{"formula": "h-BN", "sg": "P63/mmc", "case": "vacancy of B, at the measured lattice, charge -1, spin 1, about D3h symmetry, nucleus: B with 3 N at 1.44 to 1.45 Å, 2.81 Å from the atom with the most spin, mean of 3 alike", "xc": "PBEsol on HSE06 geometries", "isotropic component of the boron-11 hyperfine interaction [MHz]": -0.82, "axial part b of the boron-11 hyperfine tensor (where A∥ = a + 2b) [MHz]": 0.50, "nuclear quadrupole coupling constant of ¹¹B [MHz]": 3.38, "site spin magnetisation (Voronoi-cell integration) [electrons]": -0.002}
{"formula": "diamond cubic silicon", "sg": "No. 227", "case": "sulfur-boron pair (S(Si)–B(Si)), charge 0, spin 1/2, about C3v symmetry, nucleus: B with 3 Si at 2.02 Å, part of the defect and with the most spin", "xc": "DD-PBE0 on HSE06 geometries", "remark": "probably depends on the cell's size", "isotropic component of the boron-11 hyperfine interaction [MHz]": 25.2, "axial part b of the boron-11 hyperfine tensor (where A∥ = a + 2b) [MHz]": 12.7, "nuclear quadrupole coupling constant of ¹¹B [MHz]": 3.22, "site spin magnetisation (Voronoi-cell integration) [electrons]": 0.242}
{"formula": "baddeleyite-type hafnia", "case": "boron at an interstitial site (Bᵢ), charge 0, spin 1/2, about C1 symmetry, nucleus: B with 2 O at 1.48 to 1.50 Å and 3 Hf at 2.36 to 2.74 Å, part of the defect and with the most spin", "xc": "DD-PBE0 on HSE06 geometries", "remark": "this charge is never the stable one", "isotropic component of the boron-11 hyperfine interaction [MHz]": 91.7, "axial part b of the boron-11 hyperfine tensor (where A∥ = a + 2b) [MHz]": 26.9, "nuclear quadrupole coupling constant of ¹¹B [MHz]": -2.17, "site spin magnetisation (Voronoi-cell integration) [electrons]": 0.413}
{"formula": "alpha-quartz silica", "sg": "No. 154", "case": "copper-boron pair (Cuᵢ–B(Si)), charge -1, spin 1/2, about C2 symmetry, nucleus: B with 4 O at 1.43 to 1.51 Å, part of the defect, 2.65 Å from the atom with the most spin", "xc": "PBEsol on HSE06 geometries", "remark": "this charge is never the stable one", "isotropic component of the boron-11 hyperfine interaction [MHz]": 0.66, "axial part b of the boron-11 hyperfine tensor (where A∥ = a + 2b) [MHz]": 0.31, "nuclear quadrupole coupling constant of ¹¹B [MHz]": -0.84, "site spin magnetisation (Voronoi-cell integration) [electrons]": 0.001}
{"formula": "4H-SiC", "sg": "P63mc", "case": "B on C's site next to O on C's site, 4H polytype, charge 0, spin 1/2, on the hexagonal site of C and the quasi-cubic site of C, about Cs symmetry, nucleus: B with 4 Si at 1.89 to 1.96 Å, part of the defect, 3.16 Å from the atom with the most spin", "xc": "DFT-HSE06", "remark": "in a test radical the isotropic part was over 25% off the all-electron value", "isotropic component of the boron-11 hyperfine interaction [MHz]": -1.33, "axial part b of the boron-11 hyperfine tensor (where A∥ = a + 2b) [MHz]": 0.67}
{"formula": "germanium-I", "case": "boron-vacancy complex (V(Ge)–B(Ge)), at the measured lattice, charge 0, spin 1/2, about Cs symmetry, nucleus: B with 3 Ge at 2.08 Å, part of the defect, 4.39 Å from the atom with the most spin", "xc": "r2SCAN on HSE06 geometries", "remark": "sensitive to the k-mesh; in a test radical the isotropic part was over 25% off the all-electron value", "isotropic component of the boron-11 hyperfine interaction [MHz]": 2.80, "axial part b of the boron-11 hyperfine tensor (where A∥ = a + 2b) [MHz]": 0.39}
{"formula": "wurtzite gallium nitride", "sg": "No. 186", "case": "boron dopant on a gallium site (B(Ga)), charge +1, spin 1/2, about C3v symmetry, nucleus: B with 3 N at 1.53 Å, part of the defect, 2.75 Å from the atom with the most spin", "xc": "r2SCAN on HSE06 geometries", "remark": "in a test radical the isotropic part was over 25% off the all-electron value", "isotropic component of the boron-11 hyperfine interaction [MHz]": -0.53, "axial part b of the boron-11 hyperfine tensor (where A∥ = a + 2b) [MHz]": 0.46}
{"formula": "β-silicon nitride", "case": "vacancy-boron pair (V(N)–B(Si)), charge -1, spin 1/2, on the N site with 3 Si at a mean 1.73 Å, about Cs symmetry, nucleus: B with 3 N at 1.47 to 1.50 Å, part of the defect, 3.37 Å from the atom with the most spin", "xc": "DFT-HSE06", "remark": "this charge is never the stable one; in a test radical the isotropic part was over 25% off the all-electron value", "isotropic component of the boron-11 hyperfine interaction [MHz]": 0.16, "axial part b of the boron-11 hyperfine tensor (where A∥ = a + 2b) [MHz]": 0.77}
{"formula": "zinc-blende SiGe", "sg": "F-43m", "case": "B on Ge's site next to a vacancy of Si, an ordered alloy, charge -1, spin 1, about C3v symmetry, nucleus: B with 3 Si at 2.04 Å, part of the defect, 4.22 Å from the atom with the most spin", "xc": "DD-PBE0 on HSE06 geometries", "remark": "the ground state is unsure", "isotropic component of the boron-11 hyperfine interaction [MHz]": -0.29, "axial part b of the boron-11 hyperfine tensor (where A∥ = a + 2b) [MHz]": -0.29, "nuclear quadrupole coupling constant of ¹¹B [MHz]": 3.60, "site spin magnetisation (Voronoi-cell integration) [electrons]": 0.002}
{"formula": "Si2N2O", "sg": "Cmc21", "case": "B on Si's site next to interstitial H, charge +1, spin 1/2, about C1 symmetry, nucleus: B with 1 O at 1.43 Å and 3 N at 1.52 to 1.70 Å, part of the defect, 1.64 Å from the atom with the most spin", "xc": "DFT-HSE06", "remark": "in a test radical the isotropic part was over 25% off the all-electron value", "isotropic component of the boron-11 hyperfine interaction [MHz]": -16.1, "axial part b of the boron-11 hyperfine tensor (where A∥ = a + 2b) [MHz]": 1.91}